DFT results

At the r2SCAN level, a defect pair of a Ga monovacancy and a substitutional F impurity at the N site (VGa–FN) in GaN (total magnetic moment 1 μB for q = +2 and 2 μB for q = +1) (remark: the spin is unsure; may be a broken-symmetry spin state; one charge would lose its carrier to a band) shows a mass-weighted atomic displacement between the relaxed +2 and +1 charge states of 1.38 amu^½ Å and a max. atomic displacement, +2/+1 of 0.12 Å. According to r2SCAN, an O atom (bonded to 2 In and 1 Zn; 2.55 Å from the defect) at interstitial H (charge -1; as H on metal; nearest metals Ga at 1.6 Å, In at 2.6 Å, Zn at 2.7 Å, In at 3.4 Å and Ga at 3.6 Å) in a-InGaZnO4 (low density, 4.75 g/cc) (remark: such values missed their lab check; a learned potential made the glass; usually not the lowest form at this charge) has a C_Q(¹⁷O) of 5.78 MHz and an EFG asymmetry parameter η of 0.35. At the r2SCAN+rVV10 level, a surface Ru atom (bonded to 6 Al and 4 Ru, and to Cl and Mo of the adsorbate; 0.3 Å above the adsorbate-free surface's top heavy atom) beside intact adsorbed MoO2Cl2 on bare RuAl(110) (coverage 1.00 per nm²) (remark: partly dissociated, with a bond stretched by over 18%; at best metastable, as a reacted form is lower) shows a smallest bond length d(Ru–Al) of 2.56 Å, a maximum bond distance r_max(Ru–Al) of 2.81 Å, a smallest bonded Ru–Ru distance of 2.94 Å, a length of the longest ruthenium–ruthenium bond of 3.19 Å, a substrate–adsorbate bond distance d(Ru–Cl) of 2.41 Å and a substrate–adsorbate bond distance d(Ru–Mo) of 2.73 Å. According to r2SCAN, an O atom (bonded to 4 In; 2.66 Å from the defect) at an O vacancy holding one H (charge +1; as H on metal; the missing O was bonded to 3 In; nearest metals In at 2.0 Å, In at 2.1 Å, In at 2.2 Å, In at 3.7 Å and In at 3.7 Å) in amorphous In-Ga oxide (In:Ga = 3:1) (remark: such values missed their lab check; a learned potential made the glass) has a C_Q(¹⁷O) of -2.46 MHz and an EFG asymmetry parameter η of 0.88.